Computed values

compound  space group  case  theory  remark  result
Al<sub>2</sub>O<sub>3</sub>  #167  cleavage on the (10-11) plane, corundum-type structure, with a stepped cut in a cell of 5.13 × 8.46 Å at 95°  PBEsol on rescaled r2SCAN geometries  not checked against measurements  relaxed cleavage energy (sum over both faces, most stable structure found in r2SCAN) 4.50 J m-2
HfO<sub>2</sub>  #29  cleavage on the (100) plane, polar orthorhombic structure, axes b < c < a, cut between atomic planes 0.17 Å apart, with O outermost on both sides  PBEsol on rescaled r2SCAN geometries  not checked against measurements; may depend on the slab's thickness; not fully relaxed  relaxed W<sub>sep</sub> (1×1 cell, total for the two surfaces) 3.29 J m-2
MgAl<sub>2</sub>O<sub>4</sub>  #227  cleavage on the (111) plane, spinel structure, a corrugated cut whose sides interlock by 0.65 Å, with Mg outermost on one side and O on the other  DFT (r2SCAN)  not checked against measurements; may depend on the slab's thickness  relaxed W<sub>sep</sub> (1×1 cell, total for the two surfaces) 5.59 J m-2
ZrAl<sub>3</sub>  #139  cleavage on the (001) plane, D0₂₃, 2.14 Å interlayer spacing across the cleavage plane, terminations of 1 Al and 2 Al per cell  PBEsol on rescaled r2SCAN geometries  not checked against measurements; may be of another magnetic state  relaxed W<sub>sep</sub> (1×1 cell, total for the two surfaces) 3.50 J m-2; unrelaxed cleavage energy (total for both faces) 3.56 J m-2; ideal cleavage strength (rigid separation, estimated at the opening where the r2SCAN stress peaks) 21.1 GPa
RuO2  P42/mnm  cleavage on the (100) plane, rutile-type structure, cut between atomic planes 0.50 Å apart, with O outermost on both sides  DFT (r2SCAN)  not checked against measurements  relaxed W<sub>sep</sub> (1×1 cell, total for the two surfaces) 3.52 J m-2
Cu  #225  cleavage through a sheet of Mn on Cu sites in the (111) plane, Γ_Mn = 18.09 nm⁻² (1 per primitive 2D cell), cell charge q = 0, cleaved between atomic planes spaced by 2.06 Å  RPBE on rescaled r2SCAN geometries  not checked against measurements  relaxed cleavage energy (sum over both faces) 2.82 J m-2
SiO<sub>2</sub>  #136  cleavage on the (001) plane, rutile structure, stepped cleavage, 5.92 Å × 5.92 Å surface cell  PBEsol on rescaled r2SCAN geometries  not checked against measurements; may depend on the slab's thickness  relaxed cleavage energy (sum over both faces, most stable structure found in r2SCAN) 4.31 J m-2
Ni2Al3  P-3m1  cleavage on the (11-20) plane, D513 structure, cut between atomic planes 2.00 Å apart, with Ni and Al outermost on both sides  DFT (r2SCAN)  not checked against measurements  relaxed W<sub>sep</sub> (1×1 cell, total for the two surfaces) 3.79 J m-2; unrelaxed cleavage energy (total for both faces) 3.86 J m-2; maximum traction under rigid separation 26.4 GPa; separation δ at maximum traction 0.55 Å; rigid separation energy per cut bond 0.51 eV
CoAl  #221  cleavage on the (111) plane, stepped cut, 3.99 × 6.91 Å cell  DFT (r2SCAN)  not checked against measurements  relaxed cleavage energy (sum over both faces, most stable structure found in r2SCAN) 5.93 J m-2
Ga2O3  C2/m  cleavage on the (101) plane, β-gallia-type structure, axes b < c < a, β = 104°, a corrugated cut whose sides interlock by 1.27 Å, with Ga outermost on both sides  r2SCAN+rVV10 on r2SCAN geometries  not checked against measurements; may depend on the slab's thickness; the clean faces are a reconstruction, which may need heat to form  relaxed W<sub>sep</sub> (1×1 cell, total for the two surfaces) 3.53 J m-2
BaTiO<sub>3</sub>  #99  cleavage on the (001) plane, tetragonal perovskite-type, cleavage between planes 1.97 Å apart giving one O-terminated and one Ba-terminated face  PBEsol on rescaled r2SCAN geometries  not checked against measurements; may be of another magnetic state; in r2SCAN the structure is unstable, or nearly so, even before it's strained; may depend on the slab's thickness  relaxed W<sub>sep</sub> (1×1 cell, total for the two surfaces) 2.48 J m-2; unrelaxed cleavage energy (total for both faces) 2.94 J m-2
Ru  #194  cleavage through a sheet of Fe on Ru sites in the (0001) plane, Fe coverage 3.95 atoms nm⁻² or 1 per 4 primitive 1×1 cells, no net cell charge, cleavage through a 2.13 Å interlayer gap  r2SCAN+rVV10 on r2SCAN geometries  not checked against measurements  relaxed cleavage energy (sum over both faces) 6.22 J m-2
Pd<sub>2</sub>Al<sub>3</sub>  #164  cleavage on the (01-12) plane, D5_13-type, Pd/Al termination on both fracture surfaces, cut across a 1.93 Å interplanar gap  RPBE on rescaled r2SCAN geometries  not checked against measurements; the indices depend on the axes' setting, which may be turned 180° about c from the usual one  relaxed W<sub>sep</sub> (1×1 cell, total for the two surfaces) 2.64 J m-2; unrelaxed cleavage energy (total for both faces) 2.72 J m-2; ideal cleavage strength (rigid separation, estimated at the opening where the r2SCAN stress peaks) 18.7 GPa
Rh  #225  cleavage through a sheet of Bi on Rh sites in the (111) plane, Bi coverage 4.0 atoms nm⁻² or 1 per 4 primitive 1×1 cells, no net cell charge, cleavage through a 2.19 Å interlayer gap  RPBE on rescaled r2SCAN geometries  not checked against measurements  relaxed cleavage energy (sum over both faces) 2.28 J m-2
TiAl  #123  cleavage on the (100) plane, L10 phase, interplanar spacing 1.99 Å at the cut, each face terminated by both Ti and Al  DFT (r2SCAN)  not checked against measurements; r2SCAN probably overstates the clean faces' magnetism  relaxed W<sub>sep</sub> (1×1 cell, total for the two surfaces) 3.42 J m-2; unrelaxed cleavage energy (total for both faces) 3.44 J m-2; maximum traction under rigid separation 22.5 GPa; separation δ at maximum traction 0.71 Å; rigid separation energy per cut bond 0.43 eV
Mo  Im-3m  cleavage through a sheet of Ti on Mo sites in the (100) plane, 2.52 Ti per nm² or 1 per 4 primitive cells of the plane, neutral cell, cut between atomic planes 1.58 Å apart  RPBE on rescaled r2SCAN geometries  not checked against measurements; may be of another magnetic state  relaxed cleavage energy (sum over both faces) 5.93 J m-2